Computed values

[LAK] WMoO6 (Pm): computed band gap = 1.74 eV
[HSEsol] (112̄0) YAlO₃ surface (No. 167), 10.5 Å film: computed band gap = 5.66 eV